Computed values

Formula  Space group  System  Theory  Remark  Result
Be₃HgZn₂Te₆  Cm, No. 8  -  HSEsol  doubtful  electron band mass 0.39 m_0
Sc₃TiFe₈  R3m, No. 160  neutral V_Sc (next to 12 Fe, 1 Sc and 3 Ti), 36-atom simulation cell  DFT-r2SCAN  doubtful  mean density of states in a window of roughly ±0.4 eV centred on E_F 0.708 states/eV per atom; electron spin polarization in an energy window around E_F -42.24 %; total magnetic moment per cell 42.35 μB; maximum local spin moment 2.554 μB
RbMgIrCl₆ (112̄0) surface  P312, No. 149  12.5 Å slab  DFT-PBEsol  -  electron affinity (EA) 5.19 eV
Mg₂YAu₂  I4/mmm, No. 139  -  DFT-r2SCAN  -  mean density of states in a window of roughly ±0.2 eV centred on E_F 0.499 states/eV per atom
GaAl3PAs3  Amm2  Ge substituting for As (next to 4 Al), 1 in 18  DFT-r2SCAN  -  substitution energy E_sub 2.28 eV
RuCuGa₂ (110) surface  P4/mmm, No. 123  8.8 Å slab  DFT-PBEsol  -  specific surface energy 1.31 J/m^2
BaW₃Se₃  P6₃/m, No. 176  -  vdW-DF-cx  doubtful  mean density of states in a window of roughly ±0.4 eV centred on E_F 0.362 states/eV per atom
Ir₂Ga₉  Pc, No. 7  Zn_Ga (site 4 of 9), 1/36 substitution  DFT-PBEsol  -  mean density of states in a window of roughly ±0.4 eV centred on E_F 0.229 states/eV per atom
La6TaO12  R-3  -  DFT-r2SCAN  -  lattice parameter along the a axis 10.34 angstrom; lattice parameter c 9.917 angstrom
Rb₂HOCl (010) surface  P2₁/m, No. 11  6.6 Å slab  DFT (LDA)  -  electron affinity (EA) 1.11 eV
Cd₃SeTe₂  Cm, No. 8  neutral V_Cd (site 4 of 6), 36-site supercell, all Δμ = 0 relative to the elemental phases  rev-vdW-DF2  doubtful: it includes the strain energy of another functional's geometry  formation energy E_f 2.49 eV
MnSn₄Te₅  I4, No. 79  -  DFT-PBEsol  -  maximum local spin moment 4.157 μB
La₂Pt₅Zn₅  Pmmm, No. 47  neutral V_La (next to 10 Pt and 8 Zn), 24-site supercell, all Δμ = 0 relative to the elemental phases  r2SCAN+SOC  -  formation energy E_f 4.83 eV
Pt₃Pd₄Au  C2/m, No. 12  neutral Au_Pt (next to 8 Pd and 4 Pt), 32-site supercell, all Δμ = 0 relative to the elemental phases  r2SCAN+SOC  doubtful: it includes the strain energy of another functional's geometry  formation energy E_f 0.02 eV
Ti₆PtTe₂  P6̄2m, No. 189  neutral Pt_Te, 27-site supercell, all Δμ = 0 relative to the elemental phases  r2SCAN+SOC  doubtful: it includes the strain energy of another functional's geometry  formation energy E_f -0.15 eV
Fe₃PtPd₂  Cmmm, No. 65  neutral Pd_Fe (next to 4 Fe, 6 Pd and 2 Pt), 36-site supercell, all Δμ = 0 relative to the elemental phases  SevenNet-l3i5 (machine-learned potential)  -  formation energy E_f -0.17 eV
V2O5  Cc  neutral O vacancy (site 4 of 5), 28-atom cell  DFT-PBEsol  -  total magnetic moment per cell 2 μB; maximum local spin moment 0.391 μB
MgYPd₅As₂  P4/mmm, No. 123  -  MACE-MPA-0 (machine-learned potential)  -  heat of formation -0.73 eV per atom
Sr₂IrZn (112̄0) surface  R3m, No. 160  10.8 Å slab  DFT-PBEsol  -  mean density of states in a window of roughly ±0.2 eV centred on E_F 0.651 states/eV per atom
MoSi2-type Au₂Al  -  Ag_Al, 1/9 substitution  MACE-MPA-0 (machine-learned potential)  -  substitution energy E_sub 0.87 eV
τ4-FeAl₃Si₂  Pbcn, No. 60  Ga_Al (10-fold site), 1/12 substitution  DFT (LDA)  -  mean density of states in a window of roughly ±0.4 eV centred on E_F 0.260 states/eV per atom
Pb₂SnS₃  Immm, No. 71  -  DFT-HSE06  -  calculated minimum direct band gap 0.395 eV
CuTa2O6  P-1  (001) surface, 11.9 Å film  DFT-r2SCAN  not the ground state  specific surface energy 1.40 J/m^2
Sc₃Cu₂Al (101) surface  P4/mmm, No. 123  9.2 Å slab  DFT-HSE06  -  mean density of states in a window of roughly ±0.2 eV centred on E_F 0.734 states/eV per atom